First-principles data

Zr substituting for Al at the Σ3 (111)[1-10] symmetric tilt grain boundary in NiAl with the CsCl structure, one solute atom per 0.57 nm²; DFT (PBEsol) (remark: not checked against measurements); energy of the solute at its most stable segregation site minus that on a substitutional site in bulk NiAl -0.93 eV